First-principles data

When a surface Zn atom (bonded to 4 O; 1.3 Å below the adsorbate-free surface's top heavy atom; one of 3 alike) beside reacted AlMe3 (split into C2H6Al (on O) and CH3 (on Zn)) on (0001)-oriented wurtzite-phase ZnO, surface-hydroxylated to 5.6 bridging OH groups/nm² (coverage = 0.92/nm2) is calculated with HSE06 ΔSCF on r2SCAN+rVV10 geometries (remark: its lab check passed, but had no case like this; the slab has an unscreened polarization field; the slab's own field lowers the top's lines by roughly 0.2 eV against the substrate's; its calibration, in a metal, may not carry over; other products may be lower), the Zn 2p3/2 core ionization energy (relative to the vacuum level of the surface with no adsorbate, calibrated using one experimental peak) is 1024.43 eV.